* surface-fluorinated bixbyite Y₂O₃(111) (3.1 F_br/nm²), surface Y atom (bonded to 5 O and F; 1.2 Å below the surface's top heavy atom; one of 7 alike): r2SCAN+rVV10 shortest Y–O bond length 2.21 Å, longest Y–O bond length 2.34 Å, bonded Y–F distance 2.39 Å